PBE0@PBE run on ZrSnS4 [I-4] finished: calculated minimum direct energy gap = 3.354 eV
MACE-MPA-0 (machine-learned potential) run on CoNi2Ge6 [I4/mmm], biaxially strained by -0.5% in the (001) plane finished: strain energy Es = 0.456 meV atom⁻¹, mean in-plane stress (negative in compression) = -0.937 GPa